Calculated properties

Task: estimate the HSE06 on r2SCAN geometries result for a hydroxyl's H at an O vacancy holding two H (charge +2) in low-density amorphous InGaZnO4 (5.53 g/cm³) (remark: such values missed their lab check, which had only other elements; a learned potential made the glass; some sites include a lasting rearrangement of the glass).
Answer: size of the quadrupole coupling C_Q of ²H (mean over 8 sites) 0.242 MHz, size of the quadrupole coupling C_Q of ²H (lowest of 8 sites) 0.182 MHz, size of the quadrupole coupling C_Q of ²H (highest of 8 sites) 0.289 MHz and scatter (1σ) of the size of the quadrupole coupling C_Q of ²H (over 8 sites) 0.040 MHz